Simulation summary

## PdPt2 (C2/m, monoclinic)
r2SCAN results
average DOS within approximately ±0.2 eV of the Fermi level: 1.722 states/eV per atom